First-principles data

Compound; Case; Functional; Remark; Quadrupole coupling C_Q of ⁶⁷Zn [MHz]
low-density a-InGaZnO4 model with ρ = 5.24 g·cm⁻³; "Zn atom (bonded to 5 O; 3.25 Å from the defect) at an O vacancy holding two H (charge +2; as one H on metal and a hydroxyl; the missing O was bonded to 2 Ga and 2 Zn; nearest metals Ga at 1.8 Å, Ga at 1.9 Å, Zn at 2.6 Å, Zn at 3.4 Å and Zn at 3.6 Å)"; LAK on r2SCAN geometries; "such values missed their lab check; a learned potential made the glass; includes a lasting rearrangement of the glass"; 9.0